Simulation summary

| Crystal | Space group | Method | net magnetization [μ_B/atom] |
|---|---|---|---|
| Ge₈Sr₇U | Cmm2, no. 35 | DFT-PBE | 0.0 |
| La₃Ni₂Sn₇ | Cmmm, no. 65 | DFT (r2SCAN) | 0.0 |
| F₉PaXe | P1, no. 1 | r²SCAN+D4 | 0.0 |
| CdI₄Na₂ | I4̄2m, no. 121 | HSEsol | 0.0 |
| Mo2AlSi3 | C2 | DFT (r2SCAN) | 0.0 |
| La2MnGaO6 | I4/mmm | DFT (r2SCAN) | 0.4 |
| B₄PtRhV₄ | Pmmm, no. 47 | DFT (r2SCAN) | 0.0 |
| Ba₂F₆Mn | I4/mmm, no. 139 | hybrid DFT (HSE06) | 0.0 |